First-principles data

Q: What does DFT (PBEsol) give for tetragonal TaAs₂ (tantalum arsenide) in #139?
A: The volume per atom is 16.3 Å3/atom.

Q: What does DFT (PBEsol) give for Nb₂InC MAX phase?
A: The volume per atom is 15.5 Å3/atom.